Calculated properties

HSE06 gives a complex of substitutional nitrogen and an oxygen interstitial defect in diamond cubic Si (charge 0, spin 1/2, about C1 symmetry, nucleus: Si with 4 Si at 2.35 to 2.36 Å, 3.74 Å from the atom with the most spin) (remark: the isotropic part lacks core polarization) an isotropic ²⁹Si hyperfine parameter A_iso of -34.2 MHz and a ²⁹Si dipolar hyperfine coupling T (A∥ = a_iso + 2T) of -4.09 MHz.